DFT results

r2SCAN+rVV10 predicts that MgHg2Cd2Se5 (I-4m2) has a mean net atomic charge of Mg from Bader analysis of 1.65 e, a mean net atomic charge of Hg from Bader analysis of 0.44 e, a mean net atomic charge of Cd from Bader analysis of 0.81 e and a mean net atomic charge of Se from Bader analysis of -0.83 e.
r2SCAN meta-GGA gives Pt2Rh7Y3 (R-3m) a mean net atomic charge of Y from Bader analysis of 1.76 e, a mean net atomic charge of Rh from Bader analysis of -0.57 e and a mean net atomic charge of Pt from Bader analysis of -0.67 e.